First-principles data

[PET-MAD-S 1.6 (machine-learned potential)] Zr4TiTaN6 (Amm2), +2% equibiaxial strain in (100), other strain components zero: strain energy per atom = 16.98 meV per atom, mean in-plane stress σ∥ (positive = tensile) = 11.25 GPa
[r²SCAN] Cd2Ge3O8 (C2/m), +2.4% uniaxial strain along [100], other dimensions held: strain energy per atom = 4.298 meV per atom, uniaxial stress (+ tensile, − compressive) = 5.507 GPa
[rev-vdW-DF2] Hf2SSe3 (P3m1), -2% biaxial strain in the (0001) plane: strain energy per atom = 9.359 meV per atom, mean in-plane stress σ∥ (positive = tensile) = -3.057 GPa
[PET-OMat-S (machine-learned potential)] LaNiSb (P63/mmc), +3.6% equibiaxial strain in (10-10), other strain components zero: strain energy per atom = 30.80 meV per atom, mean in-plane stress σ∥ (positive = tensile) = 5.290 GPa
[PET-OMat-S (machine-learned potential)] Co3AgCu4 (Cm), +3.38% shear strain between [100] and [010]: strain energy per atom = 1.671 meV per atom, stress in shear = 1.240 GPa
[PET-OMAD-S (machine-learned potential)] Zr2Nb2Ta4SiGe3 (I4mm), +0.8% uniaxial deformation along [001]: strain energy per atom = 0.923 meV per atom, uniaxial stress (+ tensile, − compressive) = 2.190 GPa
[PBEsol] rock salt SnTe (Fm-3m), uniaxial [001] strain of -2.4%, laterally clamped: strain energy per atom = 8.252 meV per atom, uniaxial stress (+ tensile, − compressive) = -3.716 GPa
[PBEsol+D3(BJ)+SOC] Na5NpO6 (C2/m), (100) biaxial strain, ε = +0.75%: strain energy per atom = 0.567 meV per atom, mean in-plane stress σ∥ (positive = tensile) = 0.987 GPa
[GFN1-xTB (tight binding)] Al5As4Sb (Imm2), +2.4% biaxial strain in the (001) plane: strain energy per atom = 5.275 meV per atom, mean in-plane stress σ∥ (positive = tensile) = 1.487 GPa
[MACE-MPA-0 (machine-learned potential)] Fe2Co9Pd (P3m1), -2% uniaxial strain along [0001]: strain energy per atom = 4.248 meV per atom, uniaxial stress (+ tensile, − compressive) = -5.875 GPa
[rMS-RPBEl] GeSi3C3Sn (P3m1), -2% uniaxial deformation along [0001] (remark: doubtful): strain energy per atom = 5.085 meV per atom
[SevenNet-l3i5 (machine-learned potential)] L12 Ni3Sn (Pm-3m), (001) biaxial strain, ε = +1%: strain energy per atom = 1.441 meV per atom, mean in-plane stress σ∥ (positive = tensile) = 1.752 GPa
[PET-OMat-S (machine-learned potential)] ScVTa2O8 (P2), +3% biaxial strain in the (001) plane: strain energy per atom = 18.38 meV per atom, mean in-plane stress σ∥ (positive = tensile) = 8.090 GPa
[MACE-MPA-0 (machine-learned potential)] KRb5Ag2Br4 (C2/m), -0.75% uniaxial deformation along [100]: strain energy per atom = 0.078 meV per atom, uniaxial stress (+ tensile, − compressive) = -0.075 GPa
[PET-OMAD-S (machine-learned potential)] Cu3SbSe4 (I-42m), -1.5% biaxial strain in the (110) plane: strain energy per atom = 2.768 meV per atom, mean in-plane stress σ∥ (positive = tensile) = -1.386 GPa
[MACE-MPA-0+D3(BJ) (machine-learned potential)] Zr2SOH2Br2 (Pm), applied [100]–[010] shear of +1.2%: strain energy per atom = 0.498 meV per atom, stress in shear = 0.787 GPa
[PET-OMAD-S (machine-learned potential)] B2 IrAl, +0.75% uniaxial deformation along [001]: strain energy per atom = 0.549 meV per atom, uniaxial stress (+ tensile, − compressive) = 1.726 GPa
[r²SCAN] W (Pm-3n), +1% uniaxial strain along [111]: strain energy per atom = 1.468 meV per atom, uniaxial stress (+ tensile, − compressive) = 2.837 GPa
[rigid-ion Morse (force field)] SrAl2O4 (P21), -1% biaxial strain in the (010) plane: strain energy per atom = 1.091 meV per atom, mean in-plane stress σ∥ (positive = tensile) = -1.310 GPa
[PBEsol] Ge2Te5 (C2/m), applied [100]–[010] shear of +5.4%: strain energy per atom = 5.353 meV per atom, stress in shear = 1.059 GPa
[r2SCAN+rVV10+SOC] Fr3RbCu4 (Pmmm), (001) biaxial strain, ε = +0.5%: strain energy per atom = 0.132 meV per atom, mean in-plane stress σ∥ (positive = tensile) = 0.117 GPa
[EAM (force field)] FeCo8 (I4/mmm), +2% uniaxial strain along [110], other dimensions held: strain energy per atom = 2.754 meV per atom, uniaxial stress (+ tensile, − compressive) = 3.887 GPa
[PET-OMat-S (machine-learned potential)] Hf3Zr3GeSi2 (P-62m), (11-20) biaxial strain, ε = +1%: strain energy per atom = 2.284 meV per atom, mean in-plane stress σ∥ (positive = tensile) = 1.858 GPa
[Stillinger-Weber (force field)] Hg3Zn3S4Se2 (P3m1), +0.75% uniaxial deformation along [11-20]: strain energy per atom = 0.308 meV per atom, uniaxial stress (+ tensile, − compressive) = 0.563 GPa